Calculated properties

1. layer of atomic N on the Si-terminated tetragonal MoSi2(112) surface, 4.8 N atoms/nm²: r²SCAN+rVV10 on rescaled rev-vdW-DF2 geometries (remark: the same calculation in rev-vdW-DF2 missed its lab check on pure metals) mean adsorption energy per N atom (N taken from gaseous NH3 minus 3/2 H2, negative if exothermic) 0.07 eV
2. clean TiN(100) slab, C atom (bonded to 4 C) of intact adsorbed tBuCOOH, coverage 0.86 per nm²: RPBE ΔSCF on r²SCAN+rVV10 geometries (remark: its lab check passed, but had no case like this; at best metastable, as a reacted form is lower; the hole is probably overscreened in this small cell) C 1s binding energy (referenced to the Fermi level, calibrated to one measured line) 286.19 eV
3. hexagonal InN, Na interstitial: HSE06 + a hydrogenic model with r²SCAN's band mass (remark: an unsure finite-size correction; a lower state may be missing; this method missed its lab check) ε(+1/0) − E_v 0.68 eV, E_c − ε(+1/0) 0.00 eV
4. CH3CH(CH3)O on the (0001) surface of ruthenium: r²SCAN+rVV10//rev-vdW-DF2 (remark: the same calculation in rev-vdW-DF2 missed its lab check) formation energy w.r.t. CH4(g) + H2O(g) + H2(g) 1.11 eV
5. 0.5 ML O(3-fold hollow)/Mo(110)-(2×1), surface Mo atom (bonded to 2 O and 10 Mo, and to C of the adsorbate; 1.0 Å below the adsorbate-free surface's top heavy atom) beside reacted HfCp2Me2 (split into C11H13Hf (on O) and CH3 (on Mo)), coverage 0.89 per nm²: r²SCAN+rVV10 (remark: other products may be lower) shortest Mo–O bond length 2.05 Å, largest bonded Mo–O distance 2.20 Å, length of the shortest molybdenum–molybdenum bond 2.63 Å, maximum bond distance r_max(Mo–Mo) 3.20 Å, surface–adsorbate Mo–C bond length 2.45 Å
6. aqueous SiF3-F + NH3 reaction (Si-F cleavage), 3 further explicit waters, etchant at 1 mol/L, associative path: ωB97M-V/SMD//B3LYP-D4 (remark: this method missed its lab check; the change with temperature is unreliable) ΔG‡(80 °C, largest rise from reactants or any earlier minimum) 77.4 kJ/mol, log10 of the Eyring rate constant per bond (s⁻¹) at 80 °C and 1 M etchant 1.4
7. an O vacancy near the interface of amorphous Al2O3 on amorphous SiO2, 4.1 Å into the amorphous Al2O3 from interface 2, at a site bonded to 3 Al: HSE (remark: one site in one model; a metastable level; includes a wider rearrangement of the stack; the carrier is trapped on other atoms nearby; not converged with the cell's size; an unsure charge correction; a lower structure may be missing; this method missed its lab check; includes rebonding) unrelaxed trap level (+1 → +2, initial-state geometry) above the valence band top of amorphous Al2O3 2.12 eV, E_rel (q: +1 → +2, after the vertical transition) 2.26 eV, mass-weighted displacement ΔQ between charge states +2 and +1 23.5 amu^½ Å
8. interstitial O in amorphous In-Ga-Zn oxide (In:Ga:Zn = 10:1:1), at a site where it rests at charge 0 as a peroxide ion, with O bonded to In at 2.29 Å, In at 2.37 Å, and O bonded to Zn at 2.07 Å, In at 2.18 Å, In at 2.30 Å: HSE (remark: a learned potential made the glass; not checked against measurements, and a related check on crystals missed; a single hole may be bound too weakly; one site in one model) effective electron correlation energy (U) -0.01 eV
9. NiSi2 (Fm-3m), Co at the Ni position: RPBE + defect scattering theory (remark: not checked against measurements; the real crystal may never be dilute in its defects) residual resistivity per atomic percent in the dilute limit 1.08 μΩ cm per at.%
10. pre-reactive complex in the gas-phase reaction of Si(OCH3)3(CH2CH2CH3) with Si(O)(OSiH3)3 to give Si(OCH3)3(CH2CHCH3) and Si(OH)(OSiH3)3, doublet; second reactant: a molecular model of a non-bridging oxygen, which is an Si-O radical; surface modeled: silica: ωB97X-D3(BJ) distance between the C and H atoms whose bond is broken in the reaction 1.10 Å, Mayer bond index of the C-H bond that the reaction cleaves 0.95, O-H bond distance (bond that forms during the reaction) 2.61 Å, oxygen-hydrogen bond order from Mayer analysis for the bond that the reaction forms 0.00
11. dissociation of adsorbed B2 into 2 adsorbed B atoms on Rh(111): rev-vdW-DF2 breaking B–B bond length in the transition state 2.10 Å, ν_imag of the transition state (magnitude, slab frozen) 301 cm⁻¹, transition-state net Bader charge of the adsorbate 0.64 e, zero-point energy correction to the forward activation energy -0.03 eV
12. bare noncrystalline HfO2, reaction MoO2Cl2 → MoO2Cl* + Cl* at a full inhibitor layer of (dimethylamino)trimethylsilane (bound by SiMe3(NMe2) → SiC3H9* + C2H6N*; 0.8 per nm²), 1.19 nm² cell, gas at 10 Pa: transition-state theory on r²SCAN+rVV10 (remark: not checked against measurements; one patch of a glass that a learned potential made; the product can fall back, so it assumes a further step that takes 1 s; with estimated vibrations) log₁₀ of the net reaction rate per surface site (s⁻¹) at 250 °C, side reactions ignored -0.4, log₁₀ of the net reaction rate per surface site (s⁻¹) at 400 °C, side reactions ignored -2.1, log₁₀ of the net reaction rate per surface site (s⁻¹) at 550 °C, side reactions ignored -4.1